RPBE//r2SCAN+rVV10 run on α-cristobalite SiO2(101) with 4.9 single silanols per nm², reaction O-Mo(NMe2)3* → O-MoH(NMe2)2* + MeN=CH2 (β-hydride elimination; following O-H* + Mo(NMe2)4 → O-Mo(NMe2)3* + HNMe2; the grafted Mo is bonded to one O of the surface), 1.63 nm² cell (remark: not checked against measurements) finished: reaction barrier = 1.00 eV, reverse barrier from the adsorbed products = 0.20 eV
r2SCAN+rVV10 run on a-Si₃N₄ (4.3 NH₂/nm², 4.3 NH/nm²) after the reaction N-H* + MoOF₄ → N-MoOF₃* + HF, reaction MoOF3* + H2 → MoHF3(OH)*, lateral cell area: 1.16 nm² (remark: not checked against measurements; its edge-sharing tetrahedra may be unusually reactive; one patch of a glass that a learned potential made; the slab has a lower form) finished: activation barrier from the adsorbed state = 2.28 eV, transition-state level, with the zero of energy at the separated reactants = 2.20 eV, E(adsorbed products) − E(separated reactants) = 1.29 eV
rev-vdW-DF2 on r2SCAN+rVV10 geometries run on carbon-doped oxide (SiCOH) with two CH3 for every three Si (amorphous Si₂₇C₁₈O₄₅H₅₄ model), reaction Si-CH3 + H2O → Si-OH + CH4 of one molecule with one Si-CH3 bond, for the bond with the lowest-energy transition state found (remark: barely checked against measurements; the glass is a bond-switching model; probably about 0.2 eV too low, to judge by coupled cluster on molecules) finished: transition-state energy above the molecule's lowest state beside the bond = 1.93 eV
r2SCAN+rVV10 run on clean Ti(0001) slab, etch step HCl(g) → Cl (on 3 Ti) + H (on 3 Ti) (HCl breaking its H-Cl bond), lateral cell area of 1.19 nm² (remark: not checked against measurements; no saddle was found; r2SCAN+rVV10's magnetism here may be an artefact) finished: Ea from the initial state of the path = 0.00 eV
rev-vdW-DF2//r2SCAN+rVV10 run on (2×1)-reconstructed Si(100) carrying one Cl on every dimer atom, etch step (*Si)2SiCl2 + HCl(g) → (*Si)SiCl3 + *SiH (HCl breaking the Si-Si back bond; once the site has reacted with 1 Cl2), lateral cell area of 1.18 nm² (remark: r2SCAN+rVV10 missed its lab check on barriers; includes the strain of a crowded layer) finished: activation energy from the adsorbed state = 1.49 eV, relative energy of the transition state, with the separated reactants as zero = 1.33 eV, reverse activation barrier, Ea,rev = 2.33 eV, Ea,overall (largest rise from any state to a later one) = 1.49 eV
rev-vdW-DF2//r2SCAN+rVV10 run on clean (111) surface of Ir, reaction AlHMe2 → AlMe2* + H* (dissociative adsorption), 1.02 nm² slab cell (remark: r2SCAN+rVV10 missed its lab check on barriers; a higher saddle may lie on the way; the saddle covers only a later part of the step; the saddle may be that of another motion) finished: activation barrier relative to the start of the reaction pathway = 0.04 eV, ΔE‡ measured from the infinitely separated reactants = -3.21 eV
optB88-vdW//r2SCAN+rVV10 run on TiN(100) (clean surface), reaction Ru(chd)(CO)3 → Ru(chd)(CO)2* + CO* (Ru(chd)(CO)3 = tricarbonyl(1,3-cyclohexadiene)ruthenium) at a full inhibitor layer of acetylacetone (enol) (bound by Hacac → C5H7O2* + ½ H2; 3.4 per nm²), lateral cell area: 1.78 nm² (remark: not checked against measurements; from a constrained structure, not a true saddle; its electronic state is in doubt) finished: activation barrier from the adsorbed state = 3.37 eV
rev-vdW-DF2//r2SCAN+rVV10 run on otherwise H-covered (0001̄) surface of 4H-SiC, reaction PH2* → PH* + H* (decomposition of an adsorbed fragment; the group's H moves to a surface C atom that is two bonds from its site) at two neighbouring top atoms (C-PH2 and bare C), 0.98 nm² slab cell (remark: r2SCAN+rVV10 missed its lab check on barriers) finished: reaction barrier = 0.40 eV, barrier for the reverse reaction = 1.36 eV
rev-vdW-DF2//r2SCAN+rVV10 run on bare Mo(110), reaction MoF6 → MoF5* + F* (dissociative adsorption), 1.12 nm² cell (remark: r2SCAN+rVV10 missed its lab check on barriers; a barrierless path may exist; a higher saddle may lie on the way; a lower path may exist; a structure isn't fully relaxed; other bonds change too; the path was followed in a higher electronic state; the saddle covers only a later part of the step) finished: activation barrier relative to the start of the reaction pathway = 2.48 eV, ΔE‡ measured from the infinitely separated reactants = -2.72 eV, barrier for the reverse reaction = 2.15 eV
rev-vdW-DF2//r2SCAN+rVV10 run on amorphous HfO₂ with 6.7 OH/nm², reaction C3H9Si* + H2O → C3H10OSi + H* at a full inhibitor layer of hexamethyldisilazane (bound by SiMe3(NHSiMe3) + H* → SiC3H9* + SiC3H11N; 2.5 per nm²), lateral cell area: 1.19 nm² (remark: r2SCAN+rVV10 missed its lab check on layers' densities and losses; one patch of a glass that a learned potential made) finished: activation barrier from the adsorbed state = 2.04 eV, transition-state level, with the zero of energy at the separated reactants = 1.18 eV, E(adsorbed products) − E(separated reactants) = -0.26 eV, net reaction energy with reactants and products at infinite separation = 0.40 eV, byproduct desorption energy, E_des = 0.67 eV
r2SCAN+rVV10 run on Ru(0001) (clean surface), reaction BuNH2 → C4H10N* + H* (by N-H scission; BuNH2 = butylamine), lateral cell area: 1.01 nm² (remark: this method missed its lab check on barriers) finished: activation barrier from the adsorbed state = 1.24 eV, transition-state level, with the zero of energy at the separated reactants = -0.60 eV
HSE06-D3(BJ)//r2SCAN+rVV10 run on unpassivated GaN(101̄0) surface, reaction SiMe3(NMe2) → SiMe3* + NMe2* (dissociative adsorption), 0.99 nm² slab cell (remark: r2SCAN+rVV10 missed its lab check on barriers) finished: activation energy from the adsorbed state = 0.41 eV, ΔE‡ measured from the infinitely separated reactants = -1.44 eV, barrier for the reverse reaction = 1.00 eV